With r²SCAN+rVV10, we obtain for the reaction [C5H7O2]* + MoCl5 → Cl* + [C5H7O2]MoCl4* at a full inhibitor layer of acetylacetone (enol) (bound by Hacac → C5H7O2* + ½ H2; 2.5 per nm²) on clean Ru(0001) surface (1.57 nm² cell) (remark: not checked against measurements) an adsorbed-product state energy with respect to the isolated reactants of -2.96 eV.